Task: estimate the DFT-HSE06 result for the N_O–W_Hf center in HZO (space group Pc, monoclinic) (polar orthorhombic phase, Hf and Zr in alternate (001) planes, charge 0, spin 1/2, on the O site with 2 Hf and 1 Zr at a mean 2.11 Å, about C1 symmetry, nucleus: O with 1 W at 2.01 Å, 1 Hf at 2.05 Å and 1 Zr at 2.19 Å, 2.01 Å from the atom with the most spin) (remark: the sign means little, as η is near 1).
Answer: quadrupole coupling eQVzz/h of ¹⁷O -2.50 MHz and field-gradient asymmetry η 0.92